Calculations on the transition state in the aqueous oxidation of the Ge-H bond of GeH(GeH3)2-H (a cluster model of germanium) by H2O2 (2 further explicit waters, etchant at 1 mol/L, one-step oxidation; at this point: Ge-O forms, H-O forms, Ge-H breaks, O-O breaks and 3 H transfers) with B3LYP-D4/C-PCM yield a Ge–H distance to the leaving group of 1.667 Å, an imag. freq. (abs. value) of 853 cm⁻¹, a germanium–oxygen separation along the forming bond of 2.959 Å and a bond angle between the attacking and departing groups of 8 deg.
With B2GP-PLYP-D3(BJ)//ωB97X-D3(BJ), we obtain for the gas-phase dissociative ionization e⁻ + phenol → OPh + H⁺ + 2 e⁻ (remark: this method's mean absolute error is over its lab check's limit; spin-contaminated) a thermodynamic threshold energy at 0 K of 17.35 eV.
Calculations on gaseous HfCl3(OCH2CF3) (name: trichloro(2,2,2-trifluoroethoxo)hafnium) with binary-encounter-Bethe (BEB) theory on Hartree-Fock orbitals with an ωB97M-V threshold (remark: not checked against measurements; Hartree-Fock's electronic state may differ from DFT's) yield a Maxwellian-averaged ionization rate coefficient at an electron temperature of 2 eV of 1.6e-16 m³/s, a Maxwellian-averaged ionization rate coefficient at an electron temperature of 3 eV of 1.9e-15 m³/s, a Maxwellian-averaged ionization rate coefficient at an electron temperature of 5 eV of 1.7e-14 m³/s and a Maxwellian-averaged ionization rate coefficient at an electron temperature of 10 eV of 1.1e-13 m³/s.
With rev-vdW-DF2 on r2SCAN+rVV10 geometries, we obtain for one Mo atom on free-standing pristine graphene, at 6% biaxial tension (remark: not checked against measurements; assumes that the spin changes freely) a cross-layer diffusion barrier starting at the landing site of 3.73 eV.
Calculations on gaseous SnH2(C2H4) (name: (ethylene)dihydridotin) with ωB97X-D3(BJ) yield an energy of zero-point vibrations of 1.783 eV.
With r2SCAN+rVV10//rev-vdW-DF2, we obtain for CH2C(CH2)CHO adsorbed on Ru(10-11) (remark: the same calculation in rev-vdW-DF2 missed its lab check) a ΔE_f (vs. CH4(g), H2O(g), H2(g)) of 2.72 eV.
With transition-state theory on rev-vdW-DF2//r2SCAN+rVV10, we obtain for the etch step F2(g) → F (on a further Ge and a further Si) + F (on a further Si), with the surface's Ge-Si parted (the first reaction of F2 near the Si-Ge back bond of (*Ge)SiF3; once the site has reacted with 2 F2; Ge in place of three of the site's Si neighbours) on Si(100)-(2×1), with one F on each dimer atom (1.18 nm² cell) (remark: r2SCAN+rVV10 missed its lab check on barriers; a lower path may exist; another bond may react more easily; the saddle may be that of another motion) a log10 of the rate of passing over the activation barrier in s⁻¹ per available site, gas reactant at 1 Torr, 25 °C of 1.2, a log10 of the rate of passing over the activation barrier in s⁻¹ per available site, gas reactant at 1 Torr, 250 °C of 2.0 and a log10 of the rate of passing over the activation barrier in s⁻¹ per available site, gas reactant at 1 Torr, 600 °C of 2.6.
Calculations on a Ga atom (neighbours O at 1.82, 1.82, 1.85 and 1.88 Å; nearest metal In at 2.81 Å) in amorphous multicomponent oxide with In, Ga and Zn cations in a mole ratio of 3:1:2 (quenched structure 2, no defects) with r2SCAN ΔSCF (remark: not checked against measurements; a learned potential made the glass) yield a Ga 2p BE shift vs. mean Ga BE of the defect-free film of 0.11 eV.